{"formula": "SiGe3O8", "sg": "P3m1", "xc": "SevenNet-l3i5 (machine-learned potential)", "remark": "doubtful: the cell and its end members may not have kept one structure", "E_mix (ref. SiO2 and GeO2, both P63/mmc) [meV per atom]": 7.599}